HSE06 hybrid DFT predicts that Fe₃MnB₂ (space group Fmm2) has a cell volume per atom of 10 Å³/atom.